Calculated properties

ScSbS3, 2D sheet; PBE (remark: doubtful); E_vac − E_VBM 6.70 eV
2H-SiC (P63mc), (11-20) surface, 7.7 Å film, hydrogen-capped; HSE06@PBE; E_vac − E_VBM 5.78 eV
MgPbSSe(11-20) surface (R3m), 4.0 Å film; HSE06; E_vac − E_VBM 5.91 eV
ordered NaCl0.6Br0.4(100) surface (C2/m), 9.1 Å film; PBEsol; E_vac − E_VBM 6.40 eV
ordered CdS0.25Se0.25Te0.5(11-20) surface (R3m), 11.0 Å film; r²SCAN; E_vac − E_VBM 5.67 eV
1T-PtSe2 (P-3m1), sheet, 2 layers; PBEsol; E_vac − E_VBM 4.82 eV
W2MoS4Se2 (Cm), 2D sheet, 2 layers; HSE06@PBE (remark: doubtful); E_vac − E_VBM 5.77 eV
Ba3GaN3(0001) surface (P63/m), 5.7 Å film; PBEsol; E_vac − E_VBM 2.74 eV
ordered Zr0.5Ti0.5O2(100) surface (Pmn21), 3.9 Å film; HSE06; E_vac − E_VBM 8.67 eV
InP, (110) surface slab, about 10 Å thick, with N for the outermost P; r2SCAN+rVV10; E_vac − E_VBM 4.91 eV
wurtzite InN (P63mc), (10-10) surface, 9.2 Å film; r²SCAN; E_vac − E_VBM 5.22 eV
chalcopyrite ZnSnAs2 (I-42d), (110) surface, 8.3 Å film; HSE06; E_vac − E_VBM 5.23 eV